Bi2OS2 (space group P4/nmm), substitutional P on the S site (P_S) (1-fold site), dopant: P, 5% by DFT (LDA) => net spin magnetization integrated over the cell 1 Bohr magnetons, largest single-site spin moment (m_max) 0.609 Bohr magnetons